| Crystal | Symmetry | System | Functional | Remark | Result |
|---|---|---|---|---|---|
| HfZrTi2N4 | P4mm | Nb substituting for Ti (site 2 of 2), 1 in 8 | PBEsol | - | DOS within ~0.4 eV of EF 0.384 states/eV per atom |
| LaPdSi | I41md | - | HSE06 | - | DOS within ~0.4 eV of EF 0.488 states/eV per atom |
| BaTaSe3 | P63/mmc | - | r2SCAN | - | DOS within ~0.4 eV of EF 0.332 states/eV per atom |
| Y3Au3Ag3In2Ga | Imm2 | - | PBEsol | - | DOS within ~0.4 eV of EF 0.366 states/eV per atom; maximum zone-centre vibrational frequency of the computational cell 182.8 cm⁻¹; alloy formation enthalpy from the F-43m parent compounds YAuAgIn and YAuAgGa 0.299 meV/atom |
| ε-Fe5Al8 | - | Sb_Al center (12-fold site), substitution level 1/16 | PBEsol | - | DOS within ~0.4 eV of EF 0.657 states/eV per atom; spin polarization near the Fermi level -55.14 %; maximum local spin moment 1.700 μ_B |
| ZrMn4In | F-43m | Ti_Zr center, substitution level 1/4 | PBEsol | - | DOS within ~0.4 eV of EF 1.272 states/eV per atom; spin polarization near the Fermi level 24.24 %; cell spin magnetic moment 7.524 μ_B; maximum local spin moment 0.948 μ_B |
| MoRh2 | Cmcm | neutral Rh-on-Mo antisite, 36-atom cell | PBEsol | - | DOS within ~0.4 eV of EF 0.783 states/eV per atom |
| Fe2Pd9Bi | P4/mmm | Co_Pd center (site 4 of 4), substitution level 1/18 | PBEsol | - | DOS within ~0.4 eV of EF 0.844 states/eV per atom; spin polarization near the Fermi level -40.79 %; cell spin magnetic moment 19.21 μ_B; maximum local spin moment 3.375 μ_B |
| Ti3NbMoAl3 | P4mm | Ga_Al center (next to 4 Al, 4 Nb and 4 Ti), substitution level 1/12 | TASK | - | DOS within ~0.4 eV of EF 0.786 states/eV per atom |
| La5CuBi3 | P63/mcm | Pd_Cu center, substitution level 1/4 | GAM | - | DOS within ~0.4 eV of EF 1.380 states/eV per atom |
| Mg4GaSn3 | P4/mmm | neutral Sn vacancy (site 2 of 2), 32-atom cell | PBEsol | doubtful | DOS within ~0.4 eV of EF 0.423 states/eV per atom |
| Ti2SiAsTe2 | - | neutral As-on-Ti antisite in a sheet, 24-atom cell | PBEsol | - | DOS within ~0.4 eV of EF 0.372 states/eV per atom |
| B2 VRu | Pm-3m | Hf_Ru center, 25% Hf doping | HSE06 | - | DOS within ~0.4 eV of EF 0.477 states/eV per atom |
| Sr6Mg2N | Fm-3m | Sr_i^{0} center, 36 atoms/cell | r2SCAN | - | DOS within ~0.4 eV of EF 0.861 states/eV per atom |
| AuBe5-type UPt5 | - | Au_Pt center (6-fold site), 5% Au doping | LDA | - | DOS within ~0.4 eV of EF 1.422 states/eV per atom; spin polarization near the Fermi level 42.18 %; cell spin magnetic moment 2.423 μ_B; maximum local spin moment 0.743 μ_B |
| LaYPd2 | P4/mmm | Ag substituting for Pd, 1 in 16 | HSE06 | - | DOS within ~0.4 eV of EF 0.639 states/eV per atom |
| RhPt | I41/amd | neutral Pt-on-Rh antisite, 32-atom cell | PBEsol | - | DOS within ~0.4 eV of EF 1.556 states/eV per atom |
| IrCu3 | P63/mmc | - | optB88-vdW | - | DOS within ~0.4 eV of EF 0.881 states/eV per atom |
| CaY3Si8 | P-4m2 | - | BEEF-vdW | - | DOS within ~0.4 eV of EF 0.381 states/eV per atom |
| L10 NiFe | P4/mmm | Cr substituting for Fe, 1 in 16 | r2SCAN+rVV10 | - | DOS within ~0.4 eV of EF 0.702 states/eV per atom; spin polarization near the Fermi level -40.00 %; cell spin magnetic moment 55.88 μ_B; maximum local spin moment 2.996 μ_B |
| RuO2 | Pa-3 | Sb substituting for Ru, 1 in 8 | WC | - | DOS within ~0.4 eV of EF 0.582 states/eV per atom |
| ScAl2 | P63/mmc | - | LDA | - | DOS within ~0.4 eV of EF 0.618 states/eV per atom |
| Pt3Cu16Au2Zn3 | C2 | two widely spaced dopants | PBEsol | - | DOS within ~0.4 eV of EF 0.342 states/eV per atom; pair binding energy (negative = bound) -0.043 eV |
| MgMn6P4 | P-6m2 | Vac_P^{0} center (9-fold site), 33 atoms/cell | r2SCAN | - | DOS within ~0.4 eV of EF 0.498 states/eV per atom; spin polarization near the Fermi level 0.86 %; cell spin magnetic moment 45.29 μ_B; maximum local spin moment 2.815 μ_B |